Relaxed structures from a DFT study of these cases:
- C on Si's site with added H near the interface of SiO2 on the polar faces of 4H-SiC
- C on Si's site near the interface of SiO2 on the polar faces of 4H-SiC

They can include metastable forms and reference structures, such as a clean host or a free molecule. Learned potentials proposed many of the starting structures, and made any amorphous part.

A periodic cell (C92H9O63Si119, net moment 1 μB), relaxed in r2SCAN:
283
Lattice="11.0972 0 0 -0.4268 11.089 0 -0.8096 0.6209 25.9901" pbc="T T T"
C 4.065 4.67 0.518
C 4.941 1.642 0.644
C 8.343 9.271 0.6
C 10.89 0.171 0.739
C 7.967 1.099 0.739
C 3.223 7.63 0.656
C 2.329 10.568 0.75
C 1.9 2.42 0.757
C 10.014 3.086 0.798
C 7.025 3.886 0.799
C 0.912 5.348 0.755
C 6.375 6.831 0.826
C 0.182 8.301 0.796
C 5.337 9.823 0.781
C 9.022 6.111 0.978
H 8.049 8.282 0.981
Si 3.639 2.917 1.234
Si 2.74 5.875 1.185
Si 5.752 5.119 1.331
Si 1.915 8.821 1.344
Si 10.015 9.565 1.343
Si 7.049 10.398 1.251
Si 1.483 0.691 1.369
Si 6.593 2.186 1.362
Si 0.605 3.604 1.391
Si 8.714 4.292 1.448
Si 4.968 8.079 1.357
Si 4.048 11.041 1.353
Si 9.647 1.39 1.489
Si -0.295 6.625 1.474
C 7.764 6.819 1.574
C 2.75 5.839 3.135
C 7.859 7.225 3.085
C 6.596 2.136 3.247
C 3.622 2.891 3.165
C 5.72 5.085 3.221
C 4.886 8.061 3.223
C 1.909 8.8 3.23
C 10.001 9.517 3.23
C 7.044 10.304 3.174
C 4.04 11.027 3.235
C 1.475 0.666 3.252
C 9.61 1.38 3.326
C 0.623 3.607 3.268
C 8.734 4.321 3.302
C -0.218 6.566 3.308
Si 2.344 4.119 3.827
Si 4.45 6.327 3.83
Si 9.563 7.786 3.833
Si 6.612 8.54 3.777
Si 6.176 0.41 3.86
Si 3.189 1.169 3.854
Si 0.216 1.889 3.919
Si 8.301 2.606 3.909
Si 5.306 3.366 3.858
Si 10.446 4.831 3.905
Si 7.429 5.552 3.869
Si 1.499 7.069 3.856
Si 3.613 9.3 3.86
Si 0.62 10.02 3.87
Si 8.733 10.741 3.884
C 2.346 4.116 5.739
C 4.455 6.331 5.732
C 1.495 7.066 5.75
C 9.568 7.794 5.734
C 6.609 8.541 5.697
C 6.174 0.4 5.753
C 3.188 1.161 5.759
C 0.204 1.888 5.795
C 8.299 2.613 5.784
C 5.314 3.364 5.755
C 10.445 4.838 5.778
C 7.442 5.579 5.756
C 3.613 9.293 5.755
C 0.622 10.019 5.766
C 8.73 10.746 5.768
Si 1.484 0.657 6.402
Si 9.584 1.381 6.39
Si 6.588 2.12 6.386
Si 3.614 2.88 6.393
Si 0.643 3.618 6.387
Si 8.73 4.346 6.381
Si 5.729 5.097 6.369
Si 2.763 5.836 6.386
Si -0.221 6.572 6.361
Si 7.866 7.312 6.359
Si 4.896 8.055 6.357
Si 1.911 8.79 6.388
Si 10.008 9.518 6.384
Si 7.024 10.258 6.38
Si 4.041 11.014 6.39
C -0.214 6.578 8.242
C 7.865 7.324 8.236
C 1.482 0.662 8.293
C 9.581 1.381 8.262
C 6.583 2.116 8.267
C 3.615 2.877 8.292
C 0.647 3.621 8.264
C 8.733 4.348 8.257
C 5.728 5.103 8.251
C 2.761 5.835 8.284
C 4.895 8.058 8.258
C 1.911 8.791 8.279
C 10.013 9.524 8.274
C 7.019 10.267 8.278
C 4.038 11.013 8.288
Si 6.995 3.849 8.846
Si 9.164 6.107 8.832
Si 7.877 0.907 8.917
Si 4.885 1.644 8.946
Si 1.912 2.394 8.931
Si 10.042 3.098 8.858
Si 4.035 4.601 8.925
Si 1.053 5.343 8.913
Si 6.168 6.824 8.892
Si 3.194 7.561 8.916
Si 0.2 8.295 8.902
Si 8.3 9.037 8.904
Si 5.314 9.777 8.921
Si 2.335 10.516 8.919
Si -0.66 11.255 8.909
C 10.053 3.09 10.719
C 6.987 3.844 10.697
C 9.164 6.116 10.682
C 7.88 0.916 10.83
C 1.909 2.405 10.837
C 4.04 4.605 10.832
C 1.052 5.341 10.825
C 6.169 6.826 10.791
C 3.197 7.565 10.825
C 0.196 8.292 10.795
C 8.299 9.041 10.801
C 5.313 9.78 10.828
C 2.331 10.52 10.808
C -0.665 11.268 10.803
C 4.882 1.646 10.875
Si 8.735 4.351 11.114
Si 1.475 0.67 11.417
Si 5.773 5.089 11.4
Si -0.256 6.559 11.408
Si 7.884 7.296 11.399
Si 1.899 8.796 11.426
Si 10.016 9.538 11.405
Si 7.023 10.275 11.449
Si 9.59 1.42 11.459
Si 6.608 2.159 11.46
Si 3.603 2.897 11.51
Si 0.606 3.619 11.465
Si 2.766 5.841 11.463
Si 4.905 8.057 11.471
Si 4.025 10.994 11.486
C 8.741 4.338 12.838
C 1.479 0.675 13.275
C 5.817 5.08 13.281
C -0.283 6.533 13.312
C 7.902 7.27 13.299
C 1.881 8.795 13.303
C 10.018 9.556 13.276
C 7.023 10.278 13.34
C 9.587 1.451 13.438
C 6.622 2.175 13.394
C 0.568 3.626 13.42
C 2.785 5.858 13.371
C 4.922 8.054 13.416
C 4.023 10.979 13.409
C 3.585 2.919 13.475
Si 7.638 5.437 13.813
Si 8.358 2.877 13.895
Si 10.198 4.792 13.866
Si 4.556 6.299 13.935
Si 1.423 7.072 13.91
Si 9.598 7.815 13.866
Si 0.62 10.043 13.898
Si 8.732 10.777 13.942
Si 6.171 0.428 13.977
Si 3.166 1.145 13.973
Si 0.228 1.873 14
Si 5.351 3.412 13.976
Si 6.665 8.527 13.98
Si 3.559 9.216 14.042
Si 2.249 4.195 14.058
C 8.722 4.406 15.164
H 1.263 7.148 15.357
O 9.539 7.951 15.498
O 0.67 10.213 15.545
O 6.057 0.442 15.594
O 2.96 1.023 15.606
O 5.516 3.628 15.608
O 4.793 6.167 15.565
O 6.991 8.571 15.615
O 8.738 10.526 15.576
O 0.434 1.664 15.661
O 1.996 4.485 15.676
O 3.33 8.95 15.66
Si 1.531 0.547 16.232
H 8.702 4.449 16.25
Si 8.491 9.016 16.15
Si 5.19 4.919 16.534
H 10.405 1.78 17.072
Si 2.404 5.141 17.112
O 2.456 6.758 17.107
Si 3.087 8.256 17.123
Si 6.217 0.779 17.153
O 7.446 1.817 17.31
O 3.884 4.571 17.423
O 4.878 1.501 17.739
O 6.281 5.296 17.661
O 8.762 8.979 17.719
O 4.552 8.199 17.793
O 1.215 11.513 17.834
O 10.019 1.566 17.934
O 6.07 10.442 17.888
O 2.094 9.116 18.073
O 1.502 4.604 18.345
Si 8.611 2.187 18.371
O 8.734 3.808 18.522
Si 5.58 9.092 18.65
O 8.96 6.507 18.716
Si 1.473 10.334 18.945
Si 8.399 8.012 18.96
Si 4.557 2.249 19.148
O 6.786 8.097 19.061
O 2.999 2.645 19.318
Si 5.892 5.063 19.26
O 5.5 3.508 19.427
Si 8.713 5.102 19.5
Si 1.88 3.744 19.682
H 4.839 5.959 19.728
O 0.067 10.013 19.663
O 8.17 1.483 19.759
O 4.842 9.565 19.994
O 7.235 5.258 20.145
O 0.53 3.026 20.221
O 2.497 10.696 20.165
O 4.978 1.177 20.272
O 9.054 8.601 20.301
O 9.803 4.892 20.67
Si 4.048 10.789 20.663
Si -1.002 9.712 20.839
O 2.404 4.718 20.901
Si 8.667 1.194 21.261
Si -0.515 3.625 21.321
O 9.253 11.017 21.294
O 9.516 2.497 21.736
O 0.951 6.709 21.829
O -0.232 9.074 22.117
O 7.332 0.969 22.166
Si 1.628 5.285 22.219
O 4.483 10.717 22.22
O 0.41 4.225 22.536
Si 0.157 7.692 22.841
Si 5.603 11.584 23.028
O 9.872 6.958 23.341
O 2.559 5.577 23.518
O 5.234 1.657 23.79
O 8.761 4.556 24.141
O 1.185 7.944 24.081
O 4.099 3.75 24.244
O 8.723 10.511 24.234
O 9.799 2.141 24.326
O 6.742 8.331 24.287
O 2.423 10.123 24.345
O 6.14 10.713 24.256
O 0.029 11.3 24.314
O 2.652 1.597 24.36
O 5.134 6.028 24.363
O 4.036 8.21 24.427
Si 3.706 5.236 24.624
Si 9.459 5.989 24.568
Si 4.092 2.244 24.745
Si 2.498 8.573 24.806
Si 7.346 9.798 24.775
Si 10.089 0.626 24.856
Si 5.461 7.532 24.907
Si 1.527 11.333 24.895
Si 8.791 3.192 25.056
O 7.458 2.184 25.326
O -0.193 5.762 25.322
O 8.365 6.789 25.507
H 1.006 3.047 25.651
H 6.257 4.493 25.696
H -0.642 8.856 25.692
H 4.49 10.441 25.678

A periodic cell (C92H9O63Si119, charge -1), relaxed in r2SCAN:
283
Lattice="11.0972 0 0 -0.4268 11.089 0 -0.8096 0.6209 25.9901" pbc="T T T"
C 4.03 4.599 0.488
C 4.929 1.629 0.645
C 5.982 6.813 0.602
C 3.14 7.624 0.612
C 7.963 1.001 0.74
C 10.835 0.099 0.795
C 1.865 2.374 0.764
C 9.985 3.088 0.805
C 7.027 3.895 0.772
C 0.957 5.313 0.755
C 0.218 8.301 0.8
C 8.302 8.86 0.8
C 5.296 9.8 0.787
C 2.314 10.566 0.761
C 9.172 6.209 0.946
H 6.981 7.077 0.951
Si 3.608 2.884 1.227
Si 2.74 5.846 1.153
Si 6.605 2.161 1.339
Si 5.7 5.111 1.264
Si 4.837 8.073 1.308
Si 1.898 8.826 1.343
Si 7.051 10.239 1.282
Si 1.44 0.653 1.383
Si 0.592 3.587 1.385
Si 8.708 4.395 1.414
Si 9.97 9.416 1.424
Si 4.035 11.037 1.358
Si 9.631 1.365 1.502
Si -0.207 6.629 1.48
C 8.589 7.536 1.671
C 2.764 5.844 3.118
C 7.943 7.346 3.114
C 6.604 2.153 3.23
C 3.627 2.9 3.159
C 5.736 5.113 3.169
C 4.886 8.072 3.195
C 1.921 8.813 3.237
C 7.05 10.311 3.19
C 4.046 11.04 3.239
C 1.482 0.676 3.266
C 9.605 1.401 3.338
C 0.626 3.612 3.267
C 8.745 4.367 3.274
C -0.182 6.576 3.32
C 10.032 9.559 3.295
Si 6.185 0.427 3.847
Si 3.196 1.183 3.85
Si 5.323 3.393 3.824
Si 2.349 4.13 3.812
Si 7.456 5.639 3.789
Si 4.465 6.343 3.8
Si 9.605 7.823 3.828
Si 6.628 8.55 3.771
Si 0.218 1.9 3.918
Si 8.306 2.646 3.884
Si 10.462 4.858 3.892
Si 1.52 7.077 3.856
Si 3.626 9.308 3.853
Si 0.636 10.039 3.887
Si 8.747 10.758 3.899
C 6.186 0.421 5.747
C 5.33 3.389 5.734
C 2.358 4.131 5.732
C 7.461 5.621 5.709
C 4.47 6.346 5.715
C 6.619 8.559 5.699
C 3.202 1.179 5.759
C 0.215 1.902 5.798
C 8.309 2.641 5.77
C 10.46 4.857 5.774
C 1.519 7.081 5.755
C 9.615 7.818 5.762
C 3.631 9.308 5.755
C 0.648 10.038 5.785
C 8.74 10.763 5.784
Si 5.753 5.124 6.336
Si 7.899 7.34 6.34
Si 4.913 8.068 6.347
Si 1.499 0.675 6.401
Si 9.591 1.402 6.382
Si 6.6 2.143 6.367
Si 3.63 2.901 6.377
Si 0.653 3.635 6.377
Si 8.739 4.377 6.353
Si 2.783 5.85 6.375
Si -0.2 6.593 6.362
Si 1.931 8.804 6.387
Si 10.03 9.532 6.39
Si 7.032 10.275 6.375
Si 4.055 11.03 6.381
C 8.742 4.368 8.243
C 5.746 5.119 8.233
C -0.194 6.588 8.25
C 7.88 7.34 8.231
C 1.495 0.679 8.297
C 9.59 1.399 8.26
C 6.595 2.133 8.258
C 3.629 2.893 8.285
C 0.659 3.635 8.261
C 2.778 5.847 8.28
C 4.906 8.069 8.256
C 1.926 8.804 8.284
C 10.028 9.544 8.286
C 7.027 10.282 8.28
C 4.05 11.026 8.286
Si 10.051 3.116 8.846
Si 7.007 3.866 8.832
Si 9.178 6.123 8.822
Si 7.887 0.921 8.908
Si 4.897 1.657 8.934
Si 1.925 2.409 8.923
Si 4.053 4.615 8.911
Si 1.069 5.354 8.908
Si 6.183 6.838 8.879
Si 3.207 7.572 8.911
Si 0.213 8.308 8.9
Si 8.312 9.052 8.897
Si 5.324 9.788 8.915
Si 2.347 10.53 8.915
Si -0.65 11.273 8.907
C 10.061 3.102 10.714
C 6.996 3.854 10.69
C 9.174 6.125 10.678
C 7.889 0.926 10.828
C 1.92 2.415 10.836
C 4.052 4.614 10.827
C 1.065 5.348 10.825
C 6.179 6.834 10.786
C 3.206 7.572 10.825
C 0.206 8.302 10.797
C 8.307 9.051 10.801
C 5.321 9.788 10.828
C 2.339 10.53 10.809
C -0.656 11.281 10.806
C 4.891 1.655 10.871
Si 8.743 4.361 11.107
Si 1.483 0.681 11.415
Si 5.783 5.098 11.393
Si -0.246 6.567 11.4
Si 7.893 7.305 11.39
Si 1.909 8.804 11.423
Si 10.025 9.549 11.401
Si 7.031 10.284 11.444
Si 9.598 1.431 11.454
Si 6.617 2.168 11.452
Si 3.613 2.906 11.501
Si 0.615 3.627 11.458
Si 2.777 5.848 11.457
Si 4.913 8.064 11.465
Si 4.033 11.002 11.482
C 8.747 4.343 12.834
C 1.485 0.681 13.278
C 5.824 5.083 13.28
C -0.276 6.537 13.307
C 7.91 7.275 13.292
C 1.887 8.799 13.302
C 10.025 9.563 13.276
C 7.027 10.284 13.34
C 9.592 1.456 13.442
C 6.628 2.179 13.392
C 0.572 3.628 13.419
C 2.792 5.861 13.368
C 4.927 8.056 13.416
C 4.026 10.982 13.41
C 3.591 2.923 13.471
Si 7.645 5.442 13.808
Si 8.364 2.883 13.891
Si 10.204 4.796 13.861
Si 4.561 6.3 13.933
Si 1.429 7.075 13.904
Si 9.605 7.819 13.856
Si 0.626 10.048 13.896
Si 8.737 10.781 13.941
Si 6.173 0.431 13.975
Si 3.17 1.149 13.973
Si 0.233 1.876 14.006
Si 5.356 3.414 13.97
Si 2.253 4.197 14.05
Si 6.67 8.529 13.971
Si 3.564 9.216 14.043
C 8.728 4.411 15.16
H 1.27 7.149 15.352
O 9.545 7.949 15.49
O 0.68 10.213 15.546
O 6.041 0.443 15.594
O 2.963 1.031 15.609
O 5.512 3.619 15.607
O 4.788 6.158 15.568
O 6.992 8.564 15.607
O 8.739 10.521 15.577
O 0.432 1.658 15.672
O 1.991 4.479 15.669
O 3.332 8.935 15.664
Si 8.491 9.008 16.141
Si 1.537 0.546 16.238
H 8.709 4.451 16.246
Si 5.178 4.906 16.533
H 10.368 1.725 17.124
Si 2.391 5.122 17.112
O 2.438 6.739 17.114
Si 3.075 8.237 17.123
Si 6.196 0.741 17.16
O 7.417 1.782 17.333
O 3.871 4.554 17.42
O 6.263 5.271 17.67
O 8.755 8.947 17.709
O 4.859 1.428 17.785
O 4.534 8.167 17.804
O 1.229 11.499 17.842
O 6.072 10.392 17.862
O 9.977 1.496 17.978
O 2.085 9.098 18.074
O 1.486 4.566 18.334
Si 8.571 2.132 18.41
O 8.701 3.754 18.537
Si 5.573 9.06 18.646
O 8.934 6.461 18.701
Si 8.386 7.972 18.942
O 6.774 8.056 19.047
Si 1.479 10.316 18.958
Si 4.533 2.199 19.182
O 2.973 2.602 19.315
Si 5.862 5.025 19.264
O 5.474 3.468 19.424
Si 8.68 5.062 19.497
Si 1.847 3.697 19.674
H 4.807 5.917 19.733
O 0.061 10.008 19.657
O 8.108 1.428 19.794
O 4.858 9.557 19.99
O 7.205 5.225 20.146
O 0.487 2.982 20.194
O 2.507 10.645 20.189
O 4.942 1.158 20.34
O 9.047 8.569 20.272
O 9.773 4.852 20.658
Si 4.058 10.748 20.712
Si 10.081 9.681 20.822
O 2.366 4.66 20.896
Si 8.629 1.135 21.297
Si -0.557 3.573 21.305
O 9.233 10.973 21.296
O 9.473 2.454 21.731
O 0.931 6.659 21.798
O -0.257 9.023 22.085
O 7.334 0.876 22.244
Si 1.573 5.225 22.209
O 4.532 10.62 22.255
O 0.359 4.165 22.516
Si 0.106 7.63 22.802
Si 5.628 11.459 23.137
O 9.839 6.862 23.267
O 2.453 5.467 23.535
O 5.206 1.514 23.863
O 1.076 7.905 24.065
O 4.087 3.666 24.194
O 8.739 4.534 24.173
O 5.012 5.962 24.228
O 3.847 8.154 24.176
O 6.598 8.21 24.241
O 9.718 2.047 24.344
O 2.323 10.108 24.319
O -0.047 11.264 24.347
O 2.602 1.571 24.366
O 8.669 10.35 24.414
O 6.174 10.608 24.381
Si 3.64 5.136 24.596
Si 9.456 5.976 24.568
Si 4.059 2.181 24.758
Si 5.227 7.486 24.754
Si 2.389 8.554 24.755
Si 7.3 9.558 24.917
Si 1.458 11.319 24.911
Si 9.585 11.629 24.934
Si 8.763 3.155 25.075
O 7.419 2.152 25.337
O -0.199 5.75 25.32
O 8.424 6.888 25.463
H 0.974 3.006 25.659
H 6.266 4.509 25.668
H -0.6 8.877 25.696
H 4.462 10.439 25.685

A periodic cell (C92H9O63Si119, charge -2, net moment 1 μB), relaxed in r2SCAN:
283
Lattice="11.0972 0 0 -0.4268 11.089 0 -0.8096 0.6209 25.9901" pbc="T T T"
C 4.113 4.659 0.515
C 3.175 7.632 0.643
C 7.952 1.037 0.729
C 4.929 1.639 0.65
C 1.042 5.263 0.71
C 9.326 5.913 0.711
C 10.827 0.046 0.78
C 1.903 2.357 0.754
C 10.051 2.987 0.76
C 7.053 3.888 0.777
C 6.261 6.956 0.818
C 0.174 8.261 0.799
C 8.162 8.91 0.824
C 5.272 9.846 0.775
C 2.308 10.551 0.757
H 8.535 6.596 0.996
Si 3.641 2.907 1.239
Si 2.792 5.859 1.172
Si 6.598 2.178 1.346
Si 5.807 5.177 1.32
Si 1.886 8.806 1.341
Si 6.996 10.302 1.303
Si 1.445 0.635 1.381
Si 0.627 3.555 1.371
Si 8.778 4.25 1.352
Si -0.174 6.539 1.398
Si 4.917 8.121 1.376
Si 9.925 9.42 1.399
Si 4.016 11.052 1.369
Si 9.627 1.324 1.486
C 7.292 7.861 1.654
C 2.748 5.844 3.122
C 7.821 7.362 3.094
C 6.581 2.162 3.23
C 3.614 2.905 3.161
C 0.616 3.604 3.248
C 8.737 4.35 3.225
C 5.722 5.121 3.197
C 4.824 8.086 3.241
C 1.883 8.81 3.227
C 7.011 10.356 3.206
C 4.016 11.046 3.244
C 1.455 0.665 3.257
C 9.593 1.385 3.32
C -0.226 6.563 3.253
C 9.98 9.517 3.263
Si 6.568 8.585 3.727
Si 5.306 3.399 3.836
Si 2.333 4.131 3.813
Si 7.442 5.632 3.78
Si 4.437 6.357 3.822
Si 1.483 7.074 3.835
Si 9.535 7.789 3.817
Si 6.154 0.445 3.866
Si 3.17 1.185 3.853
Si 0.197 1.895 3.909
Si 8.289 2.636 3.872
Si 10.437 4.843 3.864
Si 3.58 9.314 3.87
Si 0.596 10.021 3.873
Si 8.702 10.755 3.895
C 5.302 3.391 5.736
C 2.33 4.131 5.725
C 10.432 4.852 5.746
C 7.437 5.619 5.695
C 4.439 6.351 5.725
C 1.475 7.079 5.733
C 9.554 7.803 5.723
C 6.566 8.582 5.706
C 6.149 0.432 5.754
C 3.167 1.182 5.755
C 0.185 1.902 5.785
C 8.284 2.64 5.754
C 3.585 9.316 5.761
C 0.603 10.033 5.766
C 8.707 10.763 5.773
Si 8.712 4.377 6.343
Si 5.726 5.126 6.339
Si -0.24 6.584 6.346
Si 7.835 7.348 6.332
Si 1.465 0.673 6.395
Si 9.562 1.402 6.378
Si 6.574 2.148 6.372
Si 3.601 2.902 6.379
Si 0.626 3.635 6.37
Si 2.748 5.853 6.371
Si 4.88 8.082 6.355
Si 1.89 8.803 6.381
Si 9.988 9.529 6.374
Si 6.992 10.276 6.379
Si 4.021 11.034 6.386
C 8.717 4.37 8.226
C 5.723 5.123 8.231
C -0.229 6.591 8.23
C 7.85 7.341 8.222
C 1.468 0.678 8.284
C 9.565 1.403 8.253
C 6.572 2.139 8.257
C 3.603 2.897 8.277
C 0.63 3.637 8.251
C 2.746 5.852 8.27
C 4.874 8.074 8.259
C 1.894 8.804 8.272
C 9.996 9.539 8.264
C 7.001 10.291 8.278
C 4.022 11.031 8.283
Si 10.022 3.122 8.849
Si 6.987 3.871 8.836
Si 9.147 6.121 8.82
Si 7.863 0.926 8.912
Si 4.872 1.661 8.934
Si 1.899 2.41 8.918
Si 4.026 4.621 8.907
Si 1.039 5.357 8.902
Si 6.155 6.843 8.881
Si 3.178 7.575 8.909
Si 0.184 8.31 8.891
Si 8.282 9.055 8.892
Si 5.298 9.793 8.914
Si 2.32 10.531 8.912
Si -0.676 11.271 8.897
C 10.037 3.111 10.714
C 6.984 3.861 10.691
C 9.151 6.123 10.674
C 7.871 0.934 10.826
C 1.901 2.418 10.821
C 4.029 4.621 10.812
C 1.041 5.353 10.815
C 6.16 6.839 10.783
C 3.184 7.577 10.819
C 0.187 8.305 10.781
C 8.287 9.058 10.786
C 5.302 9.793 10.824
C 2.32 10.533 10.802
C -0.674 11.28 10.787
C 4.873 1.657 10.859
Si 8.723 4.367 11.137
Si 1.462 0.685 11.405
Si 5.765 5.096 11.395
Si 2.754 5.85 11.447
Si -0.274 6.572 11.4
Si 7.882 7.308 11.391
Si 1.887 8.807 11.416
Si 10.005 9.549 11.39
Si 7.016 10.29 11.436
Si 9.586 1.439 11.454
Si 6.596 2.181 11.456
Si 3.598 2.91 11.491
Si 0.591 3.627 11.46
Si 4.895 8.067 11.459
Si 4.014 11.008 11.474
C 8.727 4.349 12.868
C 1.474 0.68 13.267
C 5.803 5.083 13.271
C -0.293 6.543 13.297
C 7.897 7.283 13.282
C 1.872 8.799 13.297
C 10.012 9.571 13.265
C 7.017 10.286 13.331
C 9.584 1.458 13.425
C 6.61 2.183 13.385
C 0.561 3.63 13.411
C 2.773 5.863 13.36
C 4.914 8.058 13.409
C 4.017 10.985 13.404
C 3.574 2.925 13.457
Si 9.59 7.823 13.831
Si 8.351 2.875 13.93
Si 5.339 3.417 13.947
Si 10.196 4.804 13.894
Si 7.619 5.457 13.851
Si 4.546 6.299 13.922
Si 1.407 7.074 13.897
Si 0.612 10.05 13.884
Si 8.727 10.79 13.93
Si 6.169 0.438 13.962
Si 3.158 1.154 13.956
Si 0.22 1.879 13.984
Si 2.242 4.195 14.037
Si 6.661 8.529 13.963
Si 3.553 9.22 14.028
C 8.722 4.412 15.193
H 1.255 7.143 15.346
O 9.539 7.956 15.472
O 0.674 10.213 15.538
O 6.063 0.435 15.587
O 2.957 1.035 15.595
O 5.488 3.618 15.594
O 4.76 6.164 15.563
O 6.984 8.575 15.605
O 8.734 10.527 15.569
O 0.422 1.658 15.659
O 2.027 4.465 15.669
O 3.331 8.946 15.657
Si 8.489 9.011 16.123
Si 1.531 0.55 16.217
H 8.709 4.452 16.28
Si 5.191 4.914 16.512
Si 6.226 0.735 17.145
H 10.377 1.719 17.076
Si 2.416 5.128 17.098
O 2.44 6.747 17.11
Si 3.086 8.24 17.108
O 7.44 1.775 17.359
O 3.899 4.581 17.436
O 6.29 5.274 17.646
O 8.763 8.949 17.696
O 4.882 1.426 17.753
O 4.549 8.165 17.789
O 1.236 11.502 17.823
O 6.091 10.391 17.863
O 10.018 1.513 17.953
O 2.108 9.102 18.076
O 1.518 4.573 18.331
Si 8.614 2.131 18.409
O 8.736 3.753 18.55
Si 5.59 9.053 18.631
O 8.966 6.471 18.715
Si 8.406 7.983 18.934
Si 1.499 10.33 18.94
O 6.793 8.055 19.047
Si 4.569 2.198 19.145
Si 5.892 5.028 19.237
O 3.004 2.576 19.273
O 5.5 3.471 19.404
Si 8.713 5.066 19.5
Si 1.906 3.691 19.647
H 4.846 5.923 19.718
O 0.085 10.028 19.656
O 8.191 1.424 19.806
O 4.867 9.545 19.977
O 7.231 5.222 20.134
O 0.545 2.998 20.192
O 2.531 10.671 20.17
O 4.992 1.159 20.302
O 9.067 8.593 20.265
O 9.81 4.862 20.663
Si 4.086 10.758 20.682
Si -0.977 9.68 20.825
O 2.489 4.62 20.869
Si 8.697 1.149 21.314
Si -0.487 3.601 21.303
O 9.284 10.966 21.349
O 9.562 2.462 21.734
O 1.149 6.693 21.722
O -0.186 8.991 22.058
O 7.379 0.914 22.248
Si 1.723 5.237 22.169
O 4.561 10.646 22.226
O 0.465 4.219 22.484
Si 0.277 7.61 22.74
O 10.073 6.72 23.149
Si 5.653 11.483 23.112
O 2.606 5.498 23.494
O 5.22 1.523 23.856
O 8.952 4.372 24.042
O 1.216 7.896 24.026
O 4.143 3.688 24.233
O 9.756 1.934 24.307
O 6.729 8.183 24.318
O 2.409 10.105 24.334
O 6.186 10.591 24.33
O 0.001 11.179 24.344
O 2.623 1.569 24.364
Si 9.704 5.792 24.418
O 5.126 5.993 24.388
O 3.994 8.171 24.352
O 8.701 10.286 24.445
Si 3.726 5.172 24.637
Si 4.079 2.19 24.766
Si 2.484 8.555 24.803
Si 5.383 7.509 24.933
Si 7.299 9.589 24.947
Si 1.505 11.298 24.91
Si 9.634 11.552 24.927
Si 8.828 3.065 25.03
O 7.437 2.149 25.309
O 0.007 5.608 25.259
O 8.644 6.658 25.269
H 1.01 2.993 25.65
H 6.26 4.498 25.674
H -0.662 8.851 25.694
H 4.419 10.489 25.676
